First-principles data

amorphous Ti50Hf33Al17 oxide was studied in r²SCAN with HSE06's shift (remark: a learned potential made the glass), where its computed Tauc gap equals 4.12 eV and its refractive index at 633 nm equals 2.219. amorphous Al67Si16Ba12Sr5 oxide was studied in r²SCAN with HSE06's shift (remark: a learned potential made the glass), where its computed Tauc gap equals 5.88 eV and its refractive index at 633 nm equals 1.646. a-Al2O3-B2O3-Na2O-GeO2 (26.7 mol% B2O3, 13.3 mol% Na2O and 9.5 mol% GeO2, balance Al2O3) was studied in r²SCAN with HSE06's shift (remark: a learned potential made the glass), where its computed Tauc gap equals 5.64 eV and its refractive index at 633 nm equals 1.588. a-Si0.88Y0.12OxNy (N/(N+O) = 0.55) was studied in r²SCAN with HSE06's shift (remark: a learned potential made the glass), where its computed Tauc gap equals 4.92 eV and its refractive index at 633 nm equals 1.868. Within r²SCAN with HSE06's shift, a-Si0.65Al0.19B0.16OxNy (N/(N+O) = 0.65) (remark: a learned potential made the glass) is found to have a computed Tauc gap of 4.74 eV and a refractive index at 633 nm of 1.873. Within r²SCAN with HSE06's shift, a-B2O3-SiO2-Na2O (40.5 mol% B2O3 and 12.2 mol% Na2O, balance SiO2) (remark: a learned potential made the glass) is found to have a computed Tauc gap of 7.27 eV and a refractive index at 633 nm of 1.477. Within r²SCAN with HSE06's shift, amorphous Al2O3-doped HfO2 (11.7 mol% Al2O3) (remark: a learned potential made the glass) is found to have a computed Tauc gap of 5.57 eV and a refractive index at 633 nm of 2.021. Within r²SCAN with HSE06's shift, amorphous Y46Hf38Al16 oxynitride with 35% N (remark: a learned potential made the glass) is found to have a computed Tauc gap of 3.67 eV and a refractive index at 633 nm of 2.211. a-HfO2-Al2O3-Sc2O3 (24.1 mol% Al2O3 and 21.9 mol% Sc2O3, balance HfO2) was studied in r²SCAN with HSE06's shift (remark: a learned potential made the glass), where its computed Tauc gap equals 5.65 eV and its refractive index at 633 nm equals 1.960. a-Sb31S30As29Se10 was studied in r²SCAN with HSE06's shift (remark: a learned potential made the glass; this method failed a lab check: Tauc gap, between like materials), where its computed Tauc gap equals 1.10 eV. Within r²SCAN with HSE06's shift, a-Hf0.73Si0.27OxNy (N/(N+O) = 0.48) (remark: a learned potential made the glass) is found to have a computed Tauc gap of 3.62 eV and a refractive index at 633 nm of 2.291. a-Si0.65Y0.35OxNy (N/(N+O) = 0.65) was studied in r²SCAN with HSE06's shift (remark: a learned potential made the glass), where its computed Tauc gap equals 4.21 eV and its refractive index at 633 nm equals 2.047.